The (110) face of MgCdSe2 [Pmn2_1] (7.6-Å-thick slab) was studied in PBEsol+D3(BJ), where its EA equals 4.49 eV.
Within PBE0@PBE, the (0001) surface of α-Ga2O3 [R-3c] (9.0 Å film) is found to have an EA of 3.25 eV. In the lab, Ga2O3 (β) shows an electron affinity of 4 eV (bulk).
The (11-20) face of beta-copper(I) chloride (7.4-Å-thick slab) was studied in DFT (PBE), where its EA equals 3.89 eV.
The (11-20) face of Hg3Zn2SeTe4 [R3m] (4.4-Å-thick slab) was studied in DFT-LDA, where its EA equals 3.55 eV.
The (101) surface of SrFe2As2 [I4/mmm] (3.7 Å film) was studied in DFT (PBE) (remark: doubtful), where its EA equals 4.14 eV.
A two-dimensional structure of BiSc3Se2TeS3 was studied in DFT (PBE) (remark: doubtful), where its EA equals 4.99 eV.
A two-dimensional structure of V2MoO8 [Cm] (2-layer) was studied in DFT-LDA (remark: doubtful), where its EA equals 7.89 eV.
Within DFT (PBEsol), the (010) face of CdZnO2 [Cm] (8.5-Å-thick slab) is found to have an EA of 5.14 eV.
The (010) face of diaspore (HAlO2) [Pnma] (4.3-Å-thick slab) was studied in DFT (PBE), where its EA equals 4.58 eV.
Within DFT (PBEsol), the (11-20) face of 3R delafossite CuYO2 (5.3-Å-thick slab) is found to have an EA of 1.86 eV.
Within DFT (r2SCAN), the (11-20) face of Y2GaInN4 [R-3m] (8.4-Å-thick slab) is found to have an EA of 2.74 eV.
Within DFT-LDA, a two-dimensional structure of boron nitride is found to have an EA of 1.48 eV.